Simulation summary

| crystal | space group | system | functional | remark | result |
|---|---|---|---|---|---|
| Ca2HfS4 | Cmmm | (201) surface, ending in S over Ca2HfS2 | r2SCAN | - | surface energy 0.45 J/m² |
| Mg4MnO5(201) surface | No. 12 | a half-occupied layer of O termination above Mg and O, from the bulk band edges | r2SCAN+U | - | electron affinity 0.87 eV |
| B2 RhAl | Pm-3m | dilute Sr solute | r2SCAN | it replaces Al; with a chemical potential of -2.33 eV for the replaced atom | heat of solution from its element 1.97 eV |
| BiO9Sb3 | No. 11 | H interstitial, atomic chemical potentials pinned by the products of host decomposition | r2SCAN with HSE06 band edges | further charges may be stable | formation energy with Fermi level in mid gap -0.56 eV |
| gunningite (ZnSO4·H2O) | - | (010) facet, a half-occupied layer of Zn termination above 2 O | r2SCAN | - | surface energy 0.56 J/m² |
| Au3La4Pd(011) surface | No. 25 | a half-occupied layer of Au termination above Au and La and, on the other side, a half-occupied layer of Au termination above La | r2SCAN | - | mean surface energy 1.12 J/m²; mean tensile surface stress averaged over directions 0.4 N/m |
| In3GaO6 | Ia-3 | Mg on Ga's site | r2SCAN with HSE06 band edges | further charges may be stable | unpaired electrons (charge 0) 1; unpaired electrons (charge -1) 0.00 |
| Ta3N5 | Cmcm | (100) surface, ending in Ta3N5 over Ta3N5, from the bulk band edges | HSE06 | - | electron affinity 3.81 eV |
| cubic Sc2O3 | Ia-3 | B on O's site | HSE06 | - | transition level above valence band (+3/+2) 3.90 eV; transition level below conduction band (+3/+2) 1.81 eV; transition level above valence band (0/-1) 4.28 eV; transition level below conduction band (0/-1) 1.44 eV; transition level above valence band (-1/-3) 5.31 eV; transition level below conduction band (-1/-3) 0.41 eV |
| monoclinic yttrium orthoniobate | - | H interstitial, growth conditions giving the lowest defect formation energy | r2SCAN with HSE06 band edges | further charges may be stable | formation energy with Fermi level in mid gap 0.75 eV |
| Sn0.879Si0.121Se2 | No. 164 | disordered solid solution | r2SCAN+rVV10 | - | energy of formation -0.43 eV per atom |
| europous chloride(001) surface | No. 62 | Cl termination above Eu, Cl and Cl | r2SCAN+rVV10 | - | moment within spheres of topmost atoms (Eu) 6.87 μB |
| θ-aluminum(III) oxide | - | diffusion of the C_O-Va_O complex, net charge 0 | CCSD(T) embedded in RPA+ | r2SCAN's barrier changed by +0.39 eV from the smaller supercell to the larger, so it may not be converged in the cell's size; r2SCAN's value in the smaller cell, where this and the later corrections are taken, differs from the larger cell's by 0.39 eV; this method missed its lab check | migration barrier (along [0 1 0]) 3.48 eV |
| bulk 2H-tungsten(IV) sulfide | - | migration of the B interstitial, singly negative | r2SCAN | this method missed its lab check | migration barrier (within the (0 0 1) plane) 1.57 eV |
| AcFI2 | No. 160 | - | r2SCAN+rVV10 | - | exfoliation energy 11.7 meV/Å²; exfoliation energy 50 meV/atom; layer ionisation energy 6.98 eV; layer electron affinity 3.11 eV |
| orthorhombic dicalcium silicide | - | native Si interstitial | r2SCAN with HSE06 band edges | - | zero phonon line (hole capture at charge 0) 0.41 eV; relaxation energy (hole capture at charge 0) 0.12 eV; emission peak if radiative (hole capture at charge 0) 0.29 eV; emission width at 300 K (hole capture at charge 0) 0.18 eV |
| zinc diarsenide | No. 96 | S incorporated on the As sublattice, on the 8b lattice site at 0.0, 0.98, 0.87 | r2SCAN with HSE06 band edges | - | emission width at 300 K (hole capture at charge 0) 0.38 eV |
| Sr3Pd3Zn | Cmcm | (010) surface, ending in 2 Sr over Pd | r2SCAN | - | outer atoms move out from slab middle (Sr) -0.25 Å |
| Bi2O2Se3Sr2 | No. 12 | F incorporated on the O sublattice | HSE06 | - | transition level above valence band (+1/-1) 1.43 eV; transition level below conduction band (+1/-1) 0.26 eV |
| zinc blende gallium monophosphide | No. 216 | Mg incorporated on the Ga sublattice neighboring a vacant Ga site | HSE06 | Mg_Ga–v_Ga(-1) can rearrange into a lower defect; Mg_Ga–v_Ga can rearrange into a lower defect | transition level above valence band (-1/-2) 0.75 eV; transition level below conduction band (-1/-2) 1.49 eV |
| brownmillerite In2O5Sr2 | No. 46 | In-on-Sr antisite | DD-RSH-CAM | further charges may be stable | transition level above valence band (+1/-1) 3.23 eV; transition level below conduction band (+1/-1) 0.33 eV |
| AuCuHf2(001) surface | No. 99 | Au termination above Hf and, on the other side, Cu termination above Hf | r2SCAN | - | mean surface energy 1.65 J/m²; mean tensile surface stress averaged over directions 2.5 N/m |
| HfNBr | Pmmn | (001) surface, ending in Br over Hf, from the bulk band edges | r2SCAN+rVV10 | - | electron affinity 3.87 eV |
| Ga0.5Rh1.5O3 | No. 167 | disordered solid solution | r2SCAN | - | energy of formation -1.17 eV per atom |
| AsBiMgO5(01-1) surface | No. 2 | O termination above O, from the bulk band edges | r2SCAN | - | ionization potential 8.14 eV |
| GeLa2Ni2Si(0001) surface | No. 187 | a half-occupied layer of La termination above NiSi and, on the other side, a half-occupied layer of La termination above NiGe | r2SCAN | - | mean surface energy 1.40 J/m²; mean tensile surface stress averaged over directions 0.2 N/m |
| La3RuSi3(001) surface | No. 12 | LaSi termination above LaSi | r2SCAN | - | work function 2.55 eV |
| CdCl8Na6 | No. 225 | vacant Na site | r2SCAN with HSE06 band edges | further charges may be stable | transition level above valence band (0/-1) 1.69 eV; transition level below conduction band (0/-1) 3.91 eV |
| PZT 25/75 | No. 107 | Al incorporated on the Ti sublattice, on the 4b lattice site at 0, 0.5, 0.27 | r2SCAN with HSE06 band edges | further charges may be stable | zero phonon line (electron capture at charge 0) 3.05 eV; relaxation energy (electron capture at charge 0) 0.98 eV; mean phonon energy (electron capture at charge 0) 42 meV; lower bound on the Huang Rhys factor (electron capture at charge 0) 23.1; classical barrier to nonradiative capture (electron capture at charge 0) 1.10 eV; emission peak if radiative (electron capture at charge 0) 2.08 eV |
| MoO7TeZn2 | No. 4 | vacant O site, 2a (0.25, 0.99, 0.05) | HSE06 | - | transition level above valence band (+2/0) 2.84 eV; transition level below conduction band (+2/0) 1.96 eV |
| sinoite (disilicon dinitride oxide) | - | B incorporated on the Si sublattice neighboring B incorporated on the Si sublattice | HSE06 | - | binding energy (positive if they attract) (Fermi level at mid-gap) -0.87 eV; binding energy (positive if they attract) (Fermi level at the conduction band's bottom) -0.87 eV |
| AgInSeTe(11-1) surface | No. 9 | Te termination above In, Te and In, from the bulk band edges | r2SCAN+rVV10 | - | ionization potential 5.28 eV |